Calculated properties

ZnFeGaO4 (Imma), at 600 K; r2SCAN+U; wavenumber below which modes carry 50% of the heat in a polycrystal with 100 nm grains: 88 1/cm; wavenumber below which modes carry 90% of the heat in a polycrystal with 100 nm grains: 242 1/cm
aluminogermanate sodalite Al3Na4Ge3O12Cl, at T = 300 K; r2SCAN meta-GGA; wavenumber below which modes carry 50% of the heat in a polycrystal with 100 nm grains: 52 1/cm; wavenumber below which modes carry 90% of the heat in a polycrystal with 100 nm grains: 135 1/cm
Ba4TeS3 (Cmmm), at T = 300 K; r2SCAN+rVV10; wavenumber below which modes carry 50% of the heat in a polycrystal with 100 nm grains: 46 1/cm; wavenumber below which modes carry 90% of the heat in a polycrystal with 100 nm grains: 100 1/cm
Ta2Te3 (C2/m), at 600 K; r2SCAN+rVV10; wavenumber below which modes carry 50% of the heat in a polycrystal with 100 nm grains: 40 1/cm; wavenumber below which modes carry 90% of the heat in a polycrystal with 100 nm grains: 113 1/cm
orthorhombic dicalcium stannide, at T = 600 K; r2SCAN meta-GGA; wavenumber below which modes carry 50% of the heat in a polycrystal with 100 nm grains: 47 1/cm; wavenumber below which modes carry 90% of the heat in a polycrystal with 100 nm grains: 120 1/cm
LSO (LSO), at T = 300 K; r2SCAN meta-GGA; wavenumber below which modes carry 50% of the heat in a polycrystal with 100 nm grains: 57 1/cm; wavenumber below which modes carry 90% of the heat in a polycrystal with 100 nm grains: 198 1/cm
BiCaLi (Pnma), at T = 600 K; r2SCAN+rVV10; wavenumber below which modes carry 50% of the heat in a polycrystal with 100 nm grains: 43 1/cm; wavenumber below which modes carry 90% of the heat in a polycrystal with 100 nm grains: 76 1/cm
Zr6FeCl14 (Cmce), at T = 300 K; r2SCAN+rVV10; wavenumber below which modes carry 50% of the heat in a polycrystal with 100 nm grains: 31 1/cm; wavenumber below which modes carry 90% of the heat in a polycrystal with 100 nm grains: 147 1/cm
ZnNdSbO (P4/nmm), at T = 600 K; r2SCAN meta-GGA; wavenumber below which modes carry 50% of the heat in a polycrystal with 100 nm grains: 65 1/cm; wavenumber below which modes carry 90% of the heat in a polycrystal with 100 nm grains: 377 1/cm
Sr2Ba3Si2N6 (C2/c), at T = 600 K; r2SCAN meta-GGA; wavenumber below which modes carry 50% of the heat in a polycrystal with 100 nm grains: 55 1/cm; wavenumber below which modes carry 90% of the heat in a polycrystal with 100 nm grains: 383 1/cm
HgWO4 (mercury tungstate) (C2/c), at T = 600 K; r2SCAN meta-GGA; wavenumber below which modes carry 50% of the heat in a polycrystal with 100 nm grains: 55 1/cm; wavenumber below which modes carry 90% of the heat in a polycrystal with 100 nm grains: 502 1/cm
PdLa2CaO6 (P21/c), at T = 600 K; r2SCAN meta-GGA; wavenumber below which modes carry 50% of the heat in a polycrystal with 100 nm grains: 58 1/cm; wavenumber below which modes carry 90% of the heat in a polycrystal with 100 nm grains: 202 1/cm